Calculated properties

| Crystal | Space group | System | observed | Method | Remark | Result |
|---|---|---|---|---|---|---|
| ZrF4 | No. 14 | spin polarisation off | ZrF4 (monoclinic, C2/c): formation enthalpy = -1911.3 kJ/mol (298 K) | r2SCAN+U+rVV10 | - | enthalpy of formation -4.1 eV atom⁻¹ |
| CrHo2O2S4 | No. 11 | - | - | r2SCAN+rVV10 | 4f moments left out; the magnetic order is undecided | magnetic moment 0.3 Bohr magnetons per atom |
| NiMnLiGe(210) surface | No. 216 | - | - | DFT (r2SCAN) | - | WF 3.6 eV |
| LuMg2H7 | C2221 | no spin | - | r2SCAN+rVV10 | - | enthalpy of formation -0.3 eV atom⁻¹ |
| MgSb2S4 | No. 12 | - | - | r2SCAN+rVV10 | - | bulk modulus 27 GPa |
| Ba2Sr2BiSbTe | Pmc21 | - | - | r2SCAN+rVV10 | - | magnetic moment 0.0 Bohr magnetons per atom |
| AlFe3C | No. 166 | - | - | DFT (r2SCAN) | - | magnetic moment 0.0 Bohr magnetons per atom |
| Cu4Si3 | Amm2 | - | - | DFT (r2SCAN) | - | enthalpy of formation 0.0 eV atom⁻¹ |